Computed values

1. deprotonation of [Pt(SO₄)(H₂O)₃] to [Pt(SO₄)(OH)(H₂O)₂]⁻ and H⁺ in aqueous solution, ligand, in any protonation state: sulfate: ωB97M-V/SMD//B3LYP-D4 with 12 explicit outer waters plus a DLPNO-CCSD(T) correction found without them (remark: the same calculation in ωB97M-V/SMD missed its lab check; the method's mean absolute error on like measurements is 1.9 log units) negative base-10 logarithm of the acid dissociation constant at 25 °C 5.2
2. conversion of aqueous [Y(C₂HO₄)(H₂O)₆]²⁺ and H₂O into [Y(C₂O₄)(H₂O)₇]⁺ and H⁺, ligand, in any protonation state: oxalate: ωB97M-V/C-PCM//B3LYP-D4 with no outer waters and a literature proton hydration energy (remark: the same calculation in ωB97M-V/SMD missed its lab check) negative base-10 logarithm of the acid dissociation constant at 25 °C -2.7
3. [In(C₃H₄N₂)₂(H₂O)₄]3+ = [In(C₃H₄N₂)₂(OH)(H₂O)₃]2+ + H+ (aqueous), ligand, in any protonation state: imidazole: ωB97M-V/SMD//B3LYP-D4 with no outer waters and a literature proton hydration energy (remark: this method missed its lab check; the method's mean absolute error on like measurements is 4.1 log units) negative base-10 logarithm of the acid dissociation constant at 25 °C -1.4, standard Gibbs free energy of reaction at 25 °C -7.8 kJ mol⁻¹
4. [Pd(C₂H₈N₂)(H₂O)₂]2+ = [Pd(C₂H₈N₂)(OH)(H₂O)]+ + H+ (aqueous), ligand, in any protonation state: ethylenediamine: ωB97M-V/SMD//B3LYP-D4 with 12 explicit outer waters (remark: this method missed its lab check; the method's mean absolute error on like measurements is 1.6 log units; a structure keeps a stray imaginary mode) negative base-10 logarithm of the acid dissociation constant at 25 °C 5.5, standard Gibbs free energy of reaction at 25 °C 31.4 kJ mol⁻¹
5. conversion of aqueous [Mn(C₂H₈N₂)(H₂O)₄]²⁺ to [Mn(C₂H₈N₂)(OH)(H₂O)₂]⁺ and H⁺ accompanied by loss of one H₂O, ligand, in any protonation state: ethylenediamine: LC-ωPBE-D3(BJ)/SMD//B3LYP-D4 with no outer waters and a literature proton hydration energy (remark: the same calculation in ωB97M-V/SMD missed its lab check; the method's mean absolute error on like measurements is 4.1 log units) negative base-10 logarithm of the acid dissociation constant at 25 °C 12.1
6. the aqueous equilibrium [Co(C3H4N2)(H2O)5]³⁺ ⇌ [Co(C3H4N2)(OH)(H2O)4]²⁺ + H⁺, ligand, in any protonation state: imidazole: PBE0-D3(BJ)/SMD//B3LYP-D4 with 12 explicit outer waters (remark: the same calculation in ωB97M-V/SMD missed its lab check; the method's mean absolute error on like measurements is 2.2 log units; a species may have a lower form) negative base-10 logarithm of the acid dissociation constant at 25 °C 2.2
7. [Fe(C₂H₈N₂)(H₂O)₄]2+ = [Fe(C₂H₈N₂)(OH)(H₂O)₃]+ + H+ (aqueous), ligand, in any protonation state: ethylenediamine: PBE0-D3(BJ)/SMD//B3LYP-D4 with 12 explicit outer waters (remark: the same calculation in ωB97M-V/SMD missed its lab check; the method's mean absolute error on like measurements is 2.2 log units) negative base-10 logarithm of the acid dissociation constant at 25 °C 7.1
8. ionization equilibrium [Au(C₂O₄)(H₂O)₂]⁺ ⇌ H⁺ + [Au(C₂O₄)(OH)(H₂O)] in aqueous media, ligand, in any protonation state: oxalate: ωB97M-V/C-PCM//B3LYP-D4 with no outer waters and a literature proton hydration energy (remark: the same calculation in ωB97M-V/SMD missed its lab check) negative base-10 logarithm of the acid dissociation constant at 25 °C -15.0
9. acid ionization of [Ag(C₂H₃O₂)(H₂O)₂] to [Ag(C₂H₃O₂)(OH)]⁻ and H⁺ with loss of H₂O in aqueous solution, ligand, in any protonation state: acetate: DLPNO-CCSD(T)/CBS//B3LYP-D4 plus ωB97M-V/SMD solvation with no outer waters and a literature proton hydration energy (remark: the same calculation in ωB97M-V/SMD missed its lab check; the method's mean absolute error on like measurements is 4.4 log units) negative base-10 logarithm of the acid dissociation constant at 25 °C 10.1
10. deprotonation of [Mg(C₂O₄)(H₂O)₄] to [Mg(C₂O₄)(OH)(H₂O)₃]⁻ and H⁺ in aqueous solution, ligand, in any protonation state: oxalate: ωB97M-V/SMD//B3LYP-D4 with no outer waters and a literature proton hydration energy (remark: this method missed its lab check; the method's mean absolute error on like measurements is 4.1 log units) negative base-10 logarithm of the acid dissociation constant at 25 °C 13.9, standard Gibbs free energy of reaction at 25 °C 79.2 kJ mol⁻¹
11. conversion of aqueous [Zr(C₂H₅NO₂)(OH)₂(H₂O)₄]²⁺ to [Zr(C₂H₄NO₂)(OH)₂(H₂O)₃]⁺ and H⁺ accompanied by loss of one H₂O, ligand, in any protonation state: glycinate: r²SCAN-D4/SMD//B3LYP-D4 with no outer waters and a literature proton hydration energy (remark: the same calculation in ωB97M-V/SMD missed its lab check; the method's mean absolute error on like measurements is 4.0 log units) negative base-10 logarithm of the acid dissociation constant at 25 °C 0.4
12. reaction [Pd(C₂HO₄)(H₂O)₃]⁺ ⇌ [Pd(C₂O₄)(H₂O)₂] + H₂O + H⁺ in aqueous solution, ligand, in any protonation state: oxalate: r²SCAN-D4/SMD//B3LYP-D4 with no outer waters and a literature proton hydration energy (remark: the same calculation in ωB97M-V/SMD missed its lab check; the method's mean absolute error on like measurements is 4.0 log units) negative base-10 logarithm of the acid dissociation constant at 25 °C -8.4